DFT results

[DFT-PBEsol] In_3 cluster on α-cristobalite SiO2(101) with 4.9 single silanols per nm², lowest-energy isomer identified, without surface reaction (remark: the same calculation in r2SCAN+rVV10 missed its lab check): E_b = [n E_adatom/slab − E_cluster/slab − (n − 1) E_slab]/n = 0.66 eV, reaction energy for cluster(N) → cluster(N−1) + isolated adatom, all adsorbed = 1.18 eV, per-atom atomisation energy of the adsorbed cluster into gas-phase atoms, leaving the clean slab = 1.26 eV
[r2SCAN+rVV10] non-crystalline Si3N4 with 4.3 surface NH2 and 4.3 surface NH per square nanometer, reaction N-H* + Ru(EtCp)2 → N-Ru(EtCp)* + EtCpH (Ru(EtCp)2 = bis(ethylcyclopentadienyl)ruthenium) at a full inhibitor layer of butylamine (bound by BuNH2 → C4H11N*; 1.7 per nm²), less one molecule per cell,, in-plane cell area 1.16 nm² (remark: not checked against measurements; its edge-sharing tetrahedra may be unusually reactive; one patch of a glass that a learned potential made; the separated products may be too high; the slab has a lower form): energy of the separated products relative to the separated reactants = 1.53 eV
[r2SCAN+rVV10] 180° ferroelectric domain wall lying in the (21-30) plane of wurtzite AlN, kinked IDB*, kink spacing 2½ cells, migrating by kink motion, -1% biaxial strain perpendicular to the polar axis (remark: this method missed its lab check): interfacial expansion normal to the DW = 3 pm
[optB88-vdW//rev-vdW-DF2] H atom adsorbed on Rh(111) at a CO precoverage of 7.9 nm⁻², slab cell with a surface area of 1.01 nm² (remark: the same calculation in rev-vdW-DF2 missed its lab check on clean surfaces): formation energy relative to H2(g) = -0.30 eV, shift in adsorption energy vs. the clean surface (positive if weaker) = 0.16 eV
[DFT-r2SCAN] regular Al-O bond near the interface of amorphous Al2O3 on β-Ga2O3(-201), 1.7 Å into the amorphous Al2O3 from interface 1, total charge 0, reaction: among the atoms of Al-O + H2, a step that breaks Al-O and forms Al-H (remark: one path at one site in one model; an end point may not be fully relaxed; the path dips below its start; not checked against measurements): energy of the initial state with respect to the neutral site plus free H2 = 2.35 eV
[r2SCAN-D4//ωB97X-D3(BJ)] RuBr2(CO)2⁻ formation from gaseous RuBr2(CO)3 by electron-induced dipolar dissociation with loss of CO⁺ (remark: not checked against measurements): thermochemical threshold E_th(0 K) = 12.15 eV
[PBEsol ΔSCF on r2SCAN geometries] TiN(001)/amorphous SiO2/TiN(001) with an excess of 1.7 O atoms nm⁻², Si atom (bonded to 3 O at 1.59 to 1.74 Å and 1 Si at 2.36 Å; 1.4 Å from the defect's centre; 2.9 Å into the amorphous SiO2 from the electrode's outer plane) at an O vacancy (3.8 Å into the amorphous SiO2 from the electrode's outer plane) in a stack (remark: atoms' shifts narrowly missed their lab check; one small model of the interface; the shift's zero is unsure by a few tenths of an eV; the frozen core made Si's shifts 12% too large in test molecules): ΔBE(Si 2p) vs. the defect-free a-SiO2 average at 3–5.5 Å from the metal = -1.18 eV, initial-state Si 2p binding-energy shift with respect to the mean peak position 3–5.5 Å from the metal in amorphous SiO2 without the defect = -0.46 eV, final-state binding-energy shift ΔE_final of Si 2p w.r.t. the site average in pristine a-SiO2 at a distance of 3 to 5.5 Å from the metal = -0.72 eV
[ωB97M-V//ωB97X-D3(BJ)] the gas-phase dissociation VEtCl3 → VEtCl2 + Cl (remark: not checked against measurements): bond cleavage energy at 0 K = 3.17 eV